DFT results

- reaction of InF3 with Si2H6 to form In(SiH3)F2 and SiH3F in the gas phase: CCSD(T)//ωB97X-D3(BJ) (remark: not checked against measurements; its basis overbinds saddles with such heavy atoms, so the barrier is probably too low) Δ‡H at 298 K (singlet PES, referenced to separated reactants) 14.0 kJ mol⁻¹
- homogeneous gas-phase protolytic reaction between RhCl(CO)2 and H2O2 producing Rh(OOH)(CO)2 and HCl: CCSD(T)//ωB97X-D3(BJ) (remark: the same calculation in ωB97M-V missed its lab check on activation energies; its basis overbinds saddles with such heavy atoms, so the barrier is probably too low) Δ‡H at 298 K (singlet PES, referenced to separated reactants) 8.3 kJ mol⁻¹